Simulation summary

Sc3InAlN5 [R3m, #160] (under biaxial strain of +1.5% in the (10-10) plane, other dimensions fixed) was studied in r²SCAN, where its mean distance to the nearest neighbour equals 2.220 Å, its shortest distance from In to its first shell of neighbours equals 2.310 Å and its longest distance from In to its first shell of neighbours equals 2.320 Å.